Computed values

PBE0-D3(BJ)//ωB97X-D3(BJ) predicts that the gas-phase dissociative electron attachment e⁻ + SiH3(NHMe) → SiH2(NHMe) + H⁻ (remark: not checked against measurements) has a thermochemical threshold energy at 0 K of 3.02 eV.
transition-state theory on ωB97M-V//r²SCAN+rVV10 predicts that the reaction O-[C3H9Si]* + Hf(OiPr)4 → O-Hf(OiPr)3* + [C3H9Si]OiPr (Hf(OiPr)4 = tetraisopropoxohafnium) at a full inhibitor layer of (dimethylamino)trimethylsilane (bound by SiMe3(NMe2) + H* → SiC3H9* + C2H7N; 2.8 per nm²) on amorphous SiO2 with 4.1 OH per nm² (1.45 nm² cell, gas at 10 Pa) (remark: not checked against measurements; an unconfirmed saddle; one patch of a glass that a learned potential made; the separated products may be too high; the slab has a lower form; with estimated vibrations) has a log10 of the net rate per site in s⁻¹, ignoring competing reactions (150 °C) of -18.1, a log10 of the net rate per site in s⁻¹, ignoring competing reactions (250 °C) of -15.9 and a log10 of the net rate per site in s⁻¹, ignoring competing reactions (350 °C) of -14.4.
ωB97M-V//ωB97X-D3(BJ) gives the gas-phase dissociation ZnCpCl⁻ (rearranged) → ZnCl⁻ + Cp (remark: not checked against measurements) a dissociation energy at 0 K of 1.37 eV.
r²SCAN+rVV10 predicts that the reaction [C6H5N]H* + Hf(NMe2)4 → [C6H5N]Hf(NMe2)3* + HNMe2 (Hf(NMe2)4 = tetrakis(dimethylamido)hafnium) at a full inhibitor layer of aniline (bound by aniline → C6H6N* + ½ H2; 1.9 per nm²) on bare Ru(0001) (1.57 nm² cell) has a reacting H-N distance at the transition state (shorter of two) of 1.32 Å, a reacting H-N distance at the transition state (longer of two) of 1.33 Å, a reacting Hf-N distance at the transition state (shorter of two) of 2.27 Å and a reacting Hf-N distance at the transition state (longer of two) of 2.39 Å.
DFT-r2SCAN gives the 180° domain wall on (100) in polar orthorhombic (Pca21) Zr0.75Hf0.25O2 (with the tetragonal pattern kept and the polar layers shifted by half a cell, cations ordered with one Hf in each 12-atom cell) (remark: not checked against measurements; the cell's two walls may interact) a wall energy of 355.1 mJ/m² and a barrier for the whole wall to move one step (with oxygen staying in its cation tetrahedron) of 8.3 mJ/m².
HSE06 ΔSCF on r²SCAN+rVV10 geometries predicts that a Si atom (in H2ISi; bonded to 2 H and I, and to Cl of the surface) of reacted SiH2I2 (split into ClH2ISi (with Cl from the slab, with no bond to the surface) and I (on Si)) on dimerized Si(100) (2×1) with a monolayer of Cl, one on each dimer atom (coverage 0.85 per nm²) (remark: not checked against measurements; other products may be lower) has a core-level Si 2p3/2 binding-energy shift (relative to Si bonded to 2 H and 2 I in gaseous SiH2I2) of -0.45 eV.
a collision-limit estimate on PBE0-D3(BJ) gives the gas-phase reaction Ru(vtms)(CO)4 → Ru(CO)4 + SiMe3(vinyl) (vtms: vinyltrimethylsilane) (remark: not checked against measurements) a log10 of an upper bound on the high-pressure rate constant in s⁻¹ (200 °C) of 5.8, a log10 of an upper bound on the high-pressure rate constant in s⁻¹ (300 °C) of 8.3 and a log10 of an upper bound on the high-pressure rate constant in s⁻¹ (400 °C) of 10.1.
r²SCAN+rVV10 gives wurtzite GaN with In on 16.7% of the cation sites ((0001) film at -2% biaxial strain, one quasi-random Ga40In8N48 cell) (remark: not checked against measurements) a longitudinal sound speed along c at open circuit of 7.91 km/s.
CCSD(T)//ωB97X-D3(BJ) predicts that the gas-phase oxidative addition of SiH₄ to Pt(CH₃)₂ to form PtH(SiH₃)(CH₃)₂ (remark: the same calculation in ωB97M-V missed its lab check on transition metals' reaction enthalpies; a species has a lower, rearranged form; the bond is only partly broken in the product) has a reaction enthalpy at 298 K of -89.6 kJ/mol.
detailed balance with unit sticking on optB88-vdW//rev-vdW-DF2 predicts that C₂H₂ on Si-terminated Mo₅Si₃(110) (remark: the same calculation in rev-vdW-DF2 missed its lab check on binding energies) has a log10 of the desorption rate constant in s⁻¹ (200 °C) of -10.1, a log10 of the desorption rate constant in s⁻¹ (300 °C) of -5.4 and a log10 of the desorption rate constant in s⁻¹ (400 °C) of -2.0.
r²SCAN+rVV10 gives the etch step SOCl2(g) → Cl (on 1 Si) + SOCl (on 1 N and 1 Si) (SOCl2 breaking its S-Cl bond) on pristine β-Si₃N₄(0001) (1.50 nm² cell) (remark: not checked against measurements; the surface is metastable, as it has a lower form) a reaction energy (from the separated reactants to the product) of -4.44 eV.
HSE06 on r²SCAN geometries predicts that an extra Al atom in amorphous Ta2O5 (charge +3, mean over cells) (remark: not checked against measurements; a learned potential made the glass; a lower path may be missing) has a barrier to migrate 10 Å from its lowest site of 2.78 eV.